Simulation summary

Si0.5Ge0.5(100)-(2×1), with one H on each dimer atom, after replacing 4.9 H per nm² by I, removal of one surface atom as SiI(g), 1.23 nm² cell by HSE06//r2SCAN+rVV10 (remark: not checked against measurements; an upper bound; one random arrangement of the alloy) -> removal energy at the easiest site found, with any ligands taken from the surface 5.08 eV
gaseous SeHCl⁻, doublet, anion of: chlorohydridoselenium by ωB97X-D3(BJ) -> harmonic vibrational wavenumber (mode 1 of 3, in increasing order) 182 cm⁻¹, harmonic vibrational wavenumber (mode 2 of 3, in increasing order) 387 cm⁻¹, harmonic vibrational wavenumber (mode 3 of 3, in increasing order) 2492 cm⁻¹
H-free a-SiO_xC_y with 9 at.% C (cell composition Si42C10O64), one Kr atom, diffusion-path bottleneck for a single cell, surrounding ring of 10 Si, 1 C and 9 O, nearest atom of the undisturbed glass 2.31 Å from the centre, closest gas–glass pair Kr–O at 2.62 Å, evaluated at the transition state by r2SCAN+rVV10 (remark: the glass is a bond-switching model) -> net Bader charge of the krypton atom 0.04 e, Δr_max of the host atoms 0.39 Å, glass strain energy 0.55 eV
CHNCC* dissociation to CCNC* + H* on the CoAl(110) surface exposing both Al and Co by RPBE//rev-vdW-DF2 (remark: not checked against measurements) -> reaction energy for separately adsorbed reactants and products -0.15 eV
amorphous indium gallium zinc oxide with an atomic ratio of In:Ga:Zn = 2:1:3, O atom (of a hydroxyl; neighbours Zn at 1.89 Å (which has 4 O), Zn at 2.04 Å (5 O), In at 2.30 Å (6 O); H at 0.970 Å; 0.97 Å from the defect) at interstitial H (charge +1; as a hydroxyl; nearest metals Zn at 2.3 Å, Zn at 2.4 Å, Ga at 2.5 Å, In at 2.9 Å and In at 2.9 Å) by LAK ΔSCF on r2SCAN geometries (remark: a learned potential made the glass; without the cell's charged background, about 0.2 eV higher per unit of positive charge) -> O 1s XPS binding energy shift vs. the mean over O atoms in the defect-free film 1.64 eV
gas-phase dissociative electron attachment e⁻ + SnMe3(GeH3) → SnMe3 + GeH3⁻ by r2SCAN-D4//ωB97X-D3(BJ) (remark: not checked against measurements) -> thermochemical threshold at 0 K 1.06 eV
wurtzite AlN co-doped with Mg (25% of cation sites) and Mo (8.33% of cation sites), zero external stress, random alloy modelled by one Al32Mg12Mo4N48 SQS by HSE06 -> static relative permittivity ε_r normal to c at constant strain 9.75, κ_33 (static, fixed strain) 11.77
one F atom replacing one O atom in amorphous In-Ga oxide (In:Ga atomic ratio 1:1), O site originally coordinated by three In atoms at 2.05, 2.06 and 2.09 Å by r2SCAN (remark: a learned potential made the glass; not checked against measurements; one site in one model) -> reaction energy ΔE for V_O (charge 0) + ½F2 → filled site (charge +1) with E_F at the conduction band minimum (negative if favourable) -4.26 eV, reaction energy ΔE for V_O (charge +2) + ½F2 → filled site (charge +1) with E_F at the conduction band minimum (negative if favourable) -4.91 eV
Mo(C2H5)* → Mo* + C2H5* on the Mo(110) surface by harmonic transition-state theory on optB88-vdW//rev-vdW-DF2 (remark: the same calculation in rev-vdW-DF2 missed its lab check on barriers) -> base-10 logarithm of the forward reaction rate constant in s⁻¹ at 200 °C 11.4, base-10 logarithm of the forward reaction rate constant in s⁻¹ at 300 °C 11.6, base-10 logarithm of the forward reaction rate constant in s⁻¹ at 400 °C 11.7, common logarithm of the rate constant of the back reaction in s⁻¹ per site, at 300 °C and unit coverages 9.1
Ru(0001) (clean surface), Si atom (in ClSi; bonded to Cl, and to 3 Ru of the surface) of reacted SiCl2 (split into ClSi (on Ru) and Cl (on Ru)), at a coverage of 0.99/nm² by RPBE ΔSCF on r2SCAN+rVV10 geometries (remark: its lab check passed, but had no case like this; other products may be lower) -> Si 2p3/2 core-electron binding energy (CEBE) from E_F on a scale anchored to one measured line 99.39 eV
aqueous conversion of [TeO2(OH)]⁻ (trigonal pyramidal, singlet) to [TeO(OH)3]⁻ (seesaw, singlet), equation balanced using liquid H2O by LC-ωPBE-D3(BJ)/SMD//B3LYP-D4 with no outer waters (remark: not checked against measurements) -> standard Gibbs energy change (ΔG°, 25 °C) 14.6 kJ mol⁻¹
loss of one H atom from adsorbed IrH(PF3)4 to the Ir(111) surface, leaving Ir(PF3)4* and H* by RPBE//rev-vdW-DF2 (remark: this method puts whole depositions too far uphill) -> reaction energy for separately adsorbed reactants and products 0.64 eV